Calculated properties

| Crystal | Symmetry | Case | Method | Remark | Result |
|---|---|---|---|---|---|
| Hf3ZrS8 | P-3m1 | substitutional tantalum on the hafnium site (site 1 of 2), substituted fraction x = 1/9 | DFT (PBE) | doubtful: it includes the strain energy of another functional's geometry | ΔE_sub 2.2 eV |
| Ti4C2TeSe3 | Amm2 | - | DFT-LDA | doubtful: it includes the strain energy of another functional's geometry | formation energy -0.6 eV per atom |